Computed values

According to RPBE//r²SCAN+rVV10, the etch step *OH + *OH → *O + H2O(g) (H2O forming from OH and a neighbouring OH; once the site has reacted with 2 HCl) on adsorbate-free m-ZrO2(-111) (cell area 1.33 nm²) (remark: not checked against measurements; the initial surface may have a lower form) has a ΔE to the separated products of 1.89 eV and a surface reaction energy before product desorption of 0.74 eV.
According to optB88-vdW//rev-vdW-DF2, MoF6* + SiCl3* → MoF5* + SiCl3F* on Mo5Si3(110) (Si termination) (remark: this method puts whole depositions too far uphill) has a surface reaction energy ΔE, each adsorbate in its own cell of -0.73 eV.
According to RPBE//r²SCAN+rVV10, the ligand transfer F* + Si(CH3)3(OCH3) → OCH3* + SiF(CH3)3, which hands OCH3 to a top Li atom (originally bonded to 5 F) on LiF(100) (cell area 1.18 nm²) (remark: not checked against measurements; a surface atom is also pulled from its site) has an E(adsorbed products) − E(separated reactants) of 2.08 eV.
According to RPBE//rev-vdW-DF2, C2H4* dissociating to CH2CH* + H* on Al/Cu-terminated η2-CuAl(001) (b < c < a) (remark: not checked against measurements) has a surface reaction energy ΔE, each adsorbate in its own cell of 0.92 eV.
At the r²SCAN+rVV10 level, the reaction In-O + H2 → In-H + H-O of one molecule with one In-O bond in a-InGaZnO4 (lowest located in a site search for this bond type) (remark: this method missed its lab check on reaction energies; a learned potential made the glass; the search is unsure in glasses with a metal; reducing the cations instead may be far more favourable; may be too high, as the bonds picked for it gave no value; includes a lasting rearrangement of the glass) shows a reaction energy relative to the gas-phase molecule and the pristine glass (negative = exothermic) of -0.14 eV.
At the optB88-vdW//rev-vdW-DF2 level, the Co(CO)(NO)* → Co(NO)* + CO* step on a mixed Al/Co-terminated CoAl(110) slab carrying 11.0 co-adsorbed O per nm² (A = 0.91 nm²) (remark: this method puts whole depositions too far uphill; the surface itself rearranges; the layer rearranges into a higher form than its reference, and a lower one may exist) shows a surface reaction energy ΔE, each adsorbate in its own cell of -0.47 eV.
At the rev-vdW-DF2 level, NH2NH* → NHNH* + H* on Pt(111) (remark: not checked against measurements) shows a surface reaction energy ΔE, each adsorbate in its own cell of 0.38 eV.
According to optB88-vdW//rev-vdW-DF2, the surface reaction CHCNH2_ads → CHCNH_ads + H_ads on CoSi2(110), Co/Si termination (remark: not checked against measurements) has a surface reaction energy ΔE, each adsorbate in its own cell of 0.46 eV.